1. α-cristobalite SiO₂(101) surface with 4.9 single silanol groups per nm², band of the bend of OH bonded to Hf and O (mixed with the torsion of OH bonded to Si; bend of OH bonded to Hf and Si; the lower in wavenumber of 2 such; 2 modes per cell) at the reacting site after the step O-HfCl3* + H2O2 → O-HfCl2(OOH)* + HCl (earlier: HfCl4 binds at O-H and loses Cl as HCl), 1.6 nm² surface cell: r²SCAN+rVV10 (remark: not checked against measurements; the product may have lower forms; less sure, as it couples to atoms that were held) IR band intensity per simulation cell (electric field along the surface normal) 5.0 km/mol
2. adsorbate-free W(110), band of the skeletal bend at N bonded to two C and two W (mixed with the rock of CH3 bonded to N; the highest in wavenumber of 3 such; one mode per cell) at the reacting site after the step SiMe3(NMe2) → SiMe3* + NMe2*, 1.1 nm² surface cell: rev-vdW-DF2 (remark: not checked against measurements; the product may have lower forms) IR band intensity per simulation cell (electric field along the surface normal) 0.0 km/mol
3. amorphous In-Ga-Zn oxide (In:Ga:Zn = 2:1:1), O atom (bonded to 2 In, 1 Ga and 1 Zn; 3.38 Å from the defect) at an O vacancy holding one H (charge -1; as H on metal; the missing O was bonded to 1 In, 1 Ga and 1 Zn; nearest metals Ga at 1.5 Å, In at 1.8 Å, Zn at 2.1 Å, In at 3.6 Å and In at 3.6 Å): HSE06 on r²SCAN geometries (remark: such values missed their lab check; a learned potential made the glass; it may ionize in a larger cell; metals trap two of the electrons, and in HSE06 such forms are almost never as stable as charge +1) electric quadrupole coupling constant C_Q of the O-17 nucleus 1.55 MHz
4. C2(ads) on (Al,Rh)-terminated RhAl(110) with preadsorbed Al (15.8 nm⁻²), supercell area of 1.01 nm²: rev-vdW-DF2 (remark: the surface itself rearranges) nearest-neighbour C_ads–Al_surf distance 1.99 Å, carbon–carbon bond length in the adsorbate 1.29 Å